Computed values

crystal	symmetry	system	functional	remark	result
reaction 13/3 Al(C2H5)3(g) + TiBr4(g) → Al3Ti(s) + 4/3 AlBr3(g) + 13 C2H4(g) + 13/2 H2(g)	-	-	ωB97M(2) with measured sublimation enthalpies and rev-vdW-DF2's formation energy of the solid	the same calculation in ωB97M-V missed its lab check	reaction enthalpy at 298 K 9.45 eV
hexagonal Ti (titanium)	No. 194	randomly distributed P_Ti substitutional defects, defect-to-lattice-site ratio 3.1:100, frozen ions, orientationally averaged	LDA + Kubo-Greenwood on PBEsol geometries	not checked against measurements	residual resistivity 74.2 μΩ cm; residual resistivity per defect concentration 24 μΩ cm per % of sites
slab model of the monoclinic Hf0.5Zr0.5O2 (111) surface (P21/c, free-standing, 5 cation layers)	-	alternating Hf/Zr layers, coverage of 3 HCl per 49 Å² surface cell on each side	one-shot HSE06 on r²SCAN+rVV10 orbitals and geometries	not checked against measurements	surface energy (mean of both faces, relative to the crystal and free HCl at 0 K) 0.09 J/m2; energy relative to the bulk monoclinic (P21/c) phase and free HCl at 0 K 28.2 meV per cation; energy change from the bare film (per HCl taken up, negative if favorable) -1.225 eV
Ru (0001), bare	-	reaction C2H3O2* + H2O → AcOH + OH* at a full inhibitor layer of acetic acid (bound by AcOH → C2H3O2* + ½ H2; 7.6 per nm²), lateral cell area: 1.57 nm²	rev-vdW-DF2//r²SCAN+rVV10	r2SCAN+rVV10 missed its lab check on layers' densities and losses; includes a rearrangement of the surface	activation barrier (from the adsorbed state) 1.24 eV
amorphous InGaZnO4	-	O atom (bonded to 1 In, 2 Ga and 1 Zn; to 1 In, 1 Ga and 1 Zn without the defect; 2.64 Å from the defect) at interstitial H (charge -1; as H on metal; nearest metals Ga at 1.5 Å, Zn at 2.3 Å, Ga at 2.5 Å, Ga at 2.9 Å and Zn at 3.0 Å)	LAK on r²SCAN geometries	such values missed their lab check; a learned potential made the glass; the structure isn't a minimum in HSE06; usually not the lowest form at this charge	quadrupole coupling C_Q of ¹⁷O -0.88 MHz
unsupported 6-cation-layer (100) slab cleaved from ferroelectric o-Hf0.5Zr0.5O2 (Pca21)	-	polar axis c, Hf and Zr in alternate planes, 1×2 cell, bare, doped with 1 Si for Hf per 51 Å² cell, dopants in the second cation layer at the face with the lower vacuum level before doping	one-shot HSE06 on r²SCAN+rVV10 orbitals and geometries	not checked against measurements; the doped film is only metastable; the k-mesh can miss a band edge	ionisation energy (face with the higher vacuum level before doping) 8.36 eV; ionisation energy (face with the lower vacuum level before doping) 8.24 eV; electron affinity (face with the higher vacuum level before doping) 3.12 eV; electron affinity (face with the lower vacuum level before doping) 3.00 eV; calculated band gap (counting any surface states) 5.24 eV
PdTl2	I4/mcm	r2SCAN structure	HSE06 + Boltzmann transport with a constant relaxation time	the same calculation in r2SCAN missed its lab check on Hall coefficients for a constant mean free path; the mean Hall coefficient's sign depends on the scattering that is assumed	ordinary weak-field Hall coefficient at 295 K (negative if electron-like) (field along a) 0.727 ×10⁻¹⁰ m³/C; ordinary weak-field Hall coefficient at 295 K (negative if electron-like) (field along c) -1.18 ×10⁻¹⁰ m³/C; ordinary weak-field Hall coefficient at 295 K (negative if electron-like) (averaged over directions) 0.090 ×10⁻¹⁰ m³/C
Ge (Fd-3m) with N on 1.85% of the Ge sites (8.1×10²⁰ cm⁻³)	-	periodic array of neutral dopants, at the undoped r2SCAN lattice, no spin-orbit coupling, conduction band edge taken at L	r²SCAN	not checked against measurements; its carriers are neither clearly free nor bound; the conduction band edge is ill-defined	shift on doping of the lowest level into which the conduction band edge splits -0.697 eV; spectral weight of the lowest level into which the conduction band edge splits 31 %; shift on doping of the second-lowest level into which the conduction band edge splits 0.222 eV; spectral weight of the second-lowest level into which the conduction band edge splits 65 %
Pd adatom on a free-standing 1T-HfSe2 monolayer containing a single top-layer Se vacancy	-	-	rev-vdW-DF2 on r²SCAN+rVV10 geometries	not checked against measurements	barrier to pass through the sheet from where it lands (from above) 1.70 eV; barrier to pass through the sheet from where it lands (from below) 0.52 eV
Cu (111), bare	-	reaction Ru(EtCp)2 → C14H17Ru* + H* (by C-H scission; Ru(EtCp)2 = bis(ethylcyclopentadienyl)ruthenium) at a full inhibitor layer of HCOOH (bound by HCOOH → CHO2* + ½ H2; 6.7 per nm²), 10 Pa gas pressure, 1.48 nm² cell	transition-state theory on rev-vdW-DF2//r²SCAN+rVV10	not checked against measurements; an unconfirmed saddle; assumes that the H is carried off; the inhibitors move aside, over an unknown barrier; with estimated vibrations	log10 of the net rate per site in s⁻¹, ignoring competing reactions (150 °C) -21.0; log10 of the net rate per site in s⁻¹, ignoring competing reactions (250 °C) -17.1; log10 of the net rate per site in s⁻¹, ignoring competing reactions (350 °C) -14.4
amorphous SiO2 with 4.1 OH/nm²	-	reaction [C2H3O2]* + TiCl4 → Cl* + [C2H3O2]TiCl3 at a full inhibitor layer of acetic acid (bound by AcOH + OH* → C2H3O2* + H2O; 3.4 per nm²), 10 Pa gas pressure, 1.45 nm² cell	transition-state theory on ωB97M-V//r²SCAN+rVV10	not checked against measurements; an unconfirmed saddle; one patch of a glass that a learned potential made; the slab has a lower form; with estimated vibrations	log10 of the rate constant of the reaction from the adsorbed state in s⁻¹ (250 °C) -0.1
an α-In2Se3-type monolayer of In2Se3	-	at +2% biaxial strain, uniform polarization reversal at fixed lattice, starting with the fourfold metal below and sixfold above, s is the path length over all atoms	r²SCAN+rVV10	not checked against measurements	energy relative to the start at s = 0.27 Å 4.7 meV per 5-atom cell; energy relative to the start at s = 0.55 Å 14.8 meV per 5-atom cell; energy relative to the start at s = 0.83 Å 28.9 meV per 5-atom cell; energy relative to the start at s = 1.12 Å 43.4 meV per 5-atom cell; energy relative to the start at s = 1.4 Å 53.4 meV per 5-atom cell; energy relative to the start at s = 1.69 Å 58.9 meV per 5-atom cell
elementary step Al(CH3)3* → Al(CH3)2* + CH3* on Rh(111) in the presence of 7.0 preadsorbed CH3 per nm²	-	simulation cell of 1.01 nm² in the surface plane	r²SCAN+rVV10//rev-vdW-DF2	the same calculation in rev-vdW-DF2 missed its lab check on clean surfaces' barriers; the saddle has no imaginary mode on a rigid slab; the saddle is mainly another motion than the bond's breaking; the slab's lower magnetic state isn't used; it binds differently on the clean surface	energy of the transition state less that on the clean surface, both relative to the gas 2.57 eV
hydroxylated monoclinic ZrO2(-111), with 4.5 bridging OH per nm²	-	-	r²SCAN+rVV10	a thin slab's edges, which may be those of its other face	valence band maximum relative to the vacuum level -6.51 eV; conduction band minimum relative to the vacuum level -2.13 eV
Ag substituting for one Si atom at a depth of 0.4 Å in Si-terminated TaSi2(10-12)	-	-	rev-vdW-DF2	-	height of Ag above the clean surface's top atoms 0.07 Å; displacement of Ag from the lattice site 0.46 Å; distance from Ag to the nearest Si 2.84 Å; distance from Ag to the nearest Ta 2.86 Å; Bader charge of Ag -0.30 e; largest displacement of a host atom 0.08 Å
monoclinic As2Se3 (arsenic selenide)	No. 12	C_{As}, 4i lattice site, nearest-neighbour shell of 3 Se atoms, mean separation 2.47 Å	DD-RSH-CAM	-	distance from the C atom to its nearest neighbour, Se (charge +1) 1.85 Å; displacement of the C atom from the lattice site (charge +1) 0.89 Å; distance from the C atom to its nearest neighbour, Se (charge -1) 1.83 Å; displacement of the C atom from the lattice site (charge -1) 1.28 Å
silicon-I	-	(N_{i}–C_{i}) defect complex, charge -1, atom: C with 3 Si at 1.77 to 1.80 Å, part of the defect	PBEsol ΔSCF on r²SCAN geometries	such values missed their lab check; one k-point can split like atoms by about 0.3 eV	core-level C 1s binding-energy shift (relative to C on Si's site at charge 0) -3.01 eV
intact N2 molecule in the interstitial space of amorphous In–Ga–Zn oxide (In/Ga/Zn = 5/1/6)	-	located by a void, where at net charge 0 it sits as N2 in molecular form, one N free of metal bonds and the other forming a 2.57 Å In–N bond, electron chemical potential at the CBM, referred to gaseous N2	HSE06 (relaxed in HSE06)	a learned potential made the glass; not checked against measurements; without dispersion; one site in one model	formation energy (charge 0) 1.50 eV
the reaction Al(CH3)2* → Al(CH3)* + CH3* on Mo(321)	-	-	r²SCAN+rVV10//rev-vdW-DF2	this method puts whole depositions too far uphill	reaction energy (each species adsorbed separately) -0.79 eV
gaseous VCl3(OEt)	-	name: trichloro(ethoxo)vanadium	ωB97M-V//ωB97X-D3(BJ)	not checked against measurements; far from the other functionals	anion vertical detachment energy 4.01 eV
P21/c monoclinic phase of ZrO2 with Sn dopants occupying 3.12% of cation sites	-	zero stress, one Zr31SnO64 special quasirandom structure (SQS)	r²SCAN	not checked against measurements	energy relative to the polar Pca21 phase -48.0 meV per formula unit
Ir(111)-(2×2) with 0.25 ML of O in fcc sites	-	F atom (bonded to Ir of the surface; F-surface Ir 1.94 Å) of reacted NF3 (split into NO (with O from the slab, with no bond to the surface) and 3 × F (on Ir)), adsorbed at an areal density of 0.98/nm²	PBEsol ΔSCF on r²SCAN+rVV10 geometries	not checked against measurements; other products may be lower	core-level F 1s binding-energy shift (relative to F bonded to N in gaseous NF3, after adding the adsorbate-free surface's work function) -7.01 eV
antiparallel SnS2/ZrS2 heterobilayer (SnS2 on top) sliding from AbC AcB to AbC BaC stacking	-	stacking sequence read from the bottom up, capital letters denote anions, lattice-matched by strain	r²SCAN+rVV10	not checked against measurements	lattice constant 3.666 Å; biaxial strain of the ZrS2 layer -0.30 %; biaxial strain of the SnS2 layer 0.29 %; change in the electrostatic potential step (vacuum above minus below) -57.7 mV; switchable 2D polarization (half the magnitude of the change in the vertical dipole per area) 0.256 pC/m; interlayer binding energy (in AbC AcB stacking) 16.29 meV/Å²
the gas-phase dissociative ionization e⁻ + SiMe2(NMe2) → SiMe(NMe2) + CH3⁺ + 2 e⁻	-	-	r²SCAN-D4//ωB97X-D3(BJ)	not checked against measurements	thermochemical threshold energy at 0 K 12.26 eV